Within r2SCAN, at 0 K, by one route, the lithium aluminum vanadium nitride LiAl₂VN₄ [Pmn2₁, orthorhombic] is found to have a spontaneous polarization of 131.6 μC cm⁻².

Within r2SCAN+D4, at 0 K, by one route, Bi2GeSe4 [Cm] is found to have a spontaneous polarization of 20.9 μC cm⁻².